Computed values

## bare Mo(110), surface Mo atom (bonded to H and 10 Mo, and to Si of the adsorbate; level with the adsorbate-free surface's top heavy atom; one of 3 alike) beside intact adsorbed SiH3Cl, coverage 0.89 per nm²
r2SCAN+rVV10 results
remark: at best metastable, as a reacted form is lower
d(Mo–H): 1.81 Å
min. Mo-Mo bond distance: 2.70 Å
max. Mo-Mo bond distance: 3.19 Å
d(Mo–Si_ads): 2.49 Å